How well do first-principles methods describe SrMnF6 (R-3m)?

Lattice constant a: calculated: HSE06 7.176 Å; PBEsol 7.112 Å; r2SCAN 7.113 Å | experiment: 7.02 Å (BaGeF6 type, powder, X-ray diffraction)
Lattice constant c: calculated: PBEsol 6.742 Å; r2SCAN 6.769 Å; HSE06 6.816 Å | experiment: 6.78 Å (BaGeF6 type, powder, X-ray diffraction)
Density: calculated: PBEsol 4.327 g/cm³; r2SCAN 4.31 g/cm³; HSE06 4.204 g/cm³; r2SCAN+U 4.3 g/cm³ | experiment: 4.43 g/cm³ (BaGeF6 type, powder, X-ray density)